DFT results

Formula, System, Functional, Remark, Core-level Mg 2p3/2 binding-energy shift (relative to the substrate's own line) [eV], Initial-state part of the Mg 2p3/2 shift (relative to the substrate's own line) [eV], Final-state (screening) part of the Mg 2p3/2 shift (relative to the substrate's own line) [eV]
bare MgO(100), "surface Mg atom (bonded to 4 O, and to F of the adsorbate; level with the adsorbate-free surface's top heavy atom; one of 3 alike) beside reacted XeF2 (split into Xe (with no bond to the surface) and 2 × F (on Mg)), coverage 0.71 per nm²", r²SCAN ΔSCF on r²SCAN+rVV10 geometries, "its lab check passed, but had no case like this; other products may be lower", 1.10, 0.81, 0.29